| crystal | system | functional | remark | ¹⁷⁷Hf isotropic hyperfine parameter a_iso [MHz] | ¹⁷⁷Hf dipolar HFC A_dip (A∥ = A_iso + 2A_dip) [MHz] |
|---|---|---|---|---|---|
| monoclinic hafnium oxide | C at an interstitial site (C_i), charge +1, spin 1/2, about C1 symmetry, nucleus: Hf with 7 O at 2.05 to 2.34 Å and 1 C at 2.32 Å, 2.32 Å from the atom with the most spin | r2SCAN on HSE06 geometries | the isotropic part lacks core polarization | -22.9 | -0.88 |